[r²SCAN] zinc-blende indium phosphide in F-43m, cubic, antisite In on the P sublattice (In_P), M_tot = 0 μ_B at q = +4, M_tot = 1 μ_B at q = +3 (remark: one charge is never the lowest (negative U); the carrier changes its orbital on the way; one vibration describes it poorly; one charge would lose its carrier to a band; from an extrapolated curve; such barriers missed their lab check, and real ones can be far lower): classical electron-capture energy barrier from the crossing of the configuration-coordinate curves, initial charge +4 = 0.25 eV, Eb (Marcus), electron capture, q = +4 = 0.12 eV, nonradiative hole capture barrier in the Marcus approximation, charge state +3 before capture = 0.17 eV